{"compound": "RhAu2Zn4", "space_group": "I4/mmm", "method": "PET-OMat-S (machine-learned potential)", "remark": "without LO-TO splitting", "ω_max(Γ) [cm^-1]": 213}
{"compound": "ZrAuIn", "space_group": "F-43m", "method": "hybrid DFT (HSE06)", "theoretical electronic band gap [eV]": 0.69}
{"compound": "PdSe2F", "space_group": "C2221", "method": "MACE-MPA-0 (machine-learned potential)", "remark": "without LO-TO splitting", "ω_max(Γ) [cm^-1]": 289}
{"compound": "hexagonal CsBrF2", "space_group": "P6_3/mmc", "method": "DFT (r2SCAN)", "average electronic part of the relative permittivity": 2.124, "orientationally averaged refractive index in the long-wavelength limit": 1.457, "birefringence Δn (n_e − n_o)": 0.178}